β-Si3N4(0001) with 6.0 OH and 6.0 NH per nm², reaction aniline → NHPh* + H* (by N-H scission, opening one of the surface's Si-N bonds), 1.50 nm² cell, gas at 10 Pa by transition-state theory on rev-vdW-DF2//r2SCAN+rVV10 (remark: this method missed its lab check on sticking probabilities; the slab has a lower form; with estimated vibrations) -> log10 of the rate constant of the reaction from the adsorbed state in s⁻¹ (250 °C) -14.1
amorphous Al2O3 with 7.2 OH/nm², reaction Mo(CO)6 → Mo(CO)5* + CO at a full inhibitor layer of CF3COOH (bound by CF3COOH + OH* → C2O2F3* + H2O; 3.6 per nm²), less one molecule per cell,, 1.11 nm² periodic slab, gas held at 10 Pa by transition-state theory on HSE06-D3(BJ)//r2SCAN+rVV10 (remark: not checked against measurements; one patch of a glass that a learned potential made; the slab has a lower form; with estimated vibrations) -> log10 of the rate constant of the reaction from the adsorbed state in s⁻¹ (250 °C) -3.3
amorphous SiO2 with 4.1 OH/nm², reaction [C2H3O2]* + HfCp2Me2 → Me* + [C2H3O2]Hf(C5H5)2Me (HfCp2Me2 = bis(cyclopentadienyl)dimethylhafnium) at a full inhibitor layer of acetic acid (bound by AcOH + OH* → C2H3O2* + H2O; 3.4 per nm²), less one molecule per cell,, 1.45 nm² periodic slab, gas held at 10 Pa by transition-state theory on ωB97M-V//r2SCAN+rVV10 (remark: not checked against measurements; from a constrained structure, not a true saddle; one patch of a glass that a learned potential made; the slab has a lower form; the true top may be higher; with estimated vibrations) -> log10 of the rate constant of the reaction from the adsorbed state in s⁻¹ (250 °C) -4.8
amorphous Ta2O5 with 4.7 OH/nm², reaction Ru(EtCp)2 → Ru(EtCp)* + EtCp* (Ru(EtCp)2 = bis(ethylcyclopentadienyl)ruthenium), 1.27 nm² periodic slab, gas held at 10 Pa by transition-state theory on rev-vdW-DF2//r2SCAN+rVV10 (remark: this method missed its lab check on sticking probabilities; a lower path may exist; one patch of a glass that a learned potential made; the slab has a lower form; with estimated vibrations) -> log10 of the rate constant of the reaction from the adsorbed state in s⁻¹ (250 °C) -17.3
clean (110) surface of molybdenum, reaction Mo(CO)6 → Mo(CO)5* + CO* at a full inhibitor layer of methanethiol (bound by MeSH → CH3S* + ½ H2; 7.8 per nm²), less one molecule per cell,, 1.54 nm² periodic slab, gas held at 10 Pa by transition-state theory on optB88-vdW//r2SCAN+rVV10 (remark: not checked against measurements; from a constrained structure, not a true saddle; other bonds change too; the inhibitors move aside, over an unknown barrier; with estimated vibrations) -> log10 of the rate constant of the reaction from the adsorbed state in s⁻¹ (250 °C) -10.1
bare WC(0001), ending in W, reaction SiMe3(NMe2) → SiC4H12N* + CH3* (SiMe3(NMe2) = (dimethylamino)trimethylsilane), 0.88 nm² periodic slab, gas held at 10 Pa by transition-state theory on optB88-vdW//r2SCAN+rVV10 (remark: r2SCAN+rVV10 missed its lab check on sticking probabilities; a lower, reacted state exists; with estimated vibrations) -> log10 of the rate constant of the reaction from the adsorbed state in s⁻¹ (250 °C) 4.1
amorphous HfO2 with 6.7 OH/nm², reaction HfCl4 → HfCl3* + Cl* at a full inhibitor layer of butanethiol (bound by BuSH + OH* → C4H9S* + H2O; 3.3 per nm²), 1.19 nm² periodic slab, gas held at 10 Pa by transition-state theory on optB88-vdW//r2SCAN+rVV10 (remark: not checked against measurements; an unconfirmed saddle; one patch of a glass that a learned potential made; with estimated vibrations) -> log10 of the rate constant of the reaction from the adsorbed state in s⁻¹ (250 °C) 5.3
amorphous WO3 with an OH density of 4.1 nm⁻², as a model of native W oxide, reaction Ru(tmm)(CO)3 → Ru(tmm)(CO)2* + CO (Ru(tmm)(CO)3 = tricarbonyl(trimethylenemethane)ruthenium) at a full inhibitor layer of butylphosphonic acid (bound by BuPO3H2 + OH* → PC4H10O3* + H2O; 1.4 per nm²), 1.46 nm² periodic slab, gas held at 10 Pa by transition-state theory on rev-vdW-DF2//r2SCAN+rVV10 (remark: not checked against measurements; an unconfirmed saddle; one patch of a glass that a learned potential made; with estimated vibrations) -> log10 of the rate constant of the reaction from the adsorbed state in s⁻¹ (250 °C) -3.7
clean (110) surface of tungsten, reaction [S]* + SiH2(NEt2)2 → NEt2* + [S]SiH2(NEt2) (SiH2(NEt2)2 = bis(diethylamino)silane) at a full inhibitor layer of butanethiol (bound by BuSH → C4H9* + S* + ½ H2; 2.7 per nm²), 1.48 nm² periodic slab, gas held at 10 Pa by transition-state theory on rev-vdW-DF2//r2SCAN+rVV10 (remark: not checked against measurements; from a constrained structure, not a true saddle; with estimated vibrations) -> log10 of the rate constant of the reaction from the adsorbed state in s⁻¹ (250 °C) -18.2
clean (0001) surface of ruthenium, reaction Ru(chd)(CO)3 → Ru(chd)(CO)2* + CO* (Ru(chd)(CO)3 = tricarbonyl(1,3-cyclohexadiene)ruthenium) at a full inhibitor layer of acetic acid (bound by AcOH → C2H3O2* + ½ H2; 7.6 per nm²), 1.57 nm² periodic slab, gas held at 10 Pa by transition-state theory on rev-vdW-DF2//r2SCAN+rVV10 (remark: not checked against measurements; a surface atom is drawn up, over an unknown barrier; from a constrained structure, not a true saddle; the inhibitors move aside, over an unknown barrier; the top may be a constrained point on the way into the layer; with estimated vibrations) -> log10 of the rate constant of the reaction from the adsorbed state in s⁻¹ (250 °C) -28.6
hydroxylated monoclinic ZrO2(-111), with 4.5 bridging OH per nm², reaction Zr(NMe2)4 → Zr(NMe2)3* + NMe2* (Zr(NMe2)4 = tetrakis(dimethylamido)zirconium) at a full inhibitor layer of (dimethylamino)trimethylsilane (bound by SiMe3(NMe2) + H* → SiC3H9* + C2H7N; 3.0 per nm²), less one molecule per cell,, 1.33 nm² cell, gas at 10 Pa by transition-state theory on rev-vdW-DF2//r2SCAN+rVV10 (remark: not checked against measurements; from a constrained structure, not a true saddle; other bonds change too; with estimated vibrations) -> log10 of the rate constant of the reaction from the adsorbed state in s⁻¹ (250 °C) 3.3